Computed values

* cubic Zn₂Pd₆B in No. 225: PET-MAD-S 1.6 (machine-learned potential) compression modulus 149 GPa
* Y5P4S in Immm: r2SCAN compression modulus 92 GPa